Compound  Symmetry  Theory  Calculated band gap [eV]
orthorhombic Si3Ge2Sn  Imm2, #44  HSE  0.85
cubic ordered Sr0.75Ba0.25S  Pm-3m, #221  HSE  3.23